With LC-ωPBE-D3(BJ)/SMD//B3LYP-D4 with no outer waters and a literature proton hydration energy, we obtain for the acid ionization [VOF3(HF)(H2O)](aq) ⇌ H⁺(aq) + [VOF4(H2O)]⁻(aq) (remark: the same calculation in ωB97M-V/SMD missed its lab check; the method's mean absolute error on like measurements is 4.1 log units) a −log₁₀ Ka (T = 25 °C) of -8.4.
With HSE06 on r²SCAN+rVV10 geometries, we obtain for AlN:La (layered hexagonal, planarity enforced, 8.33% of all cation sites, alternate (0001) planes doped) (Al44La4N48 cell at its equilibrium lattice parameters) (remark: not checked against measurements) an E − Ewz of 318.2 meV per formula unit.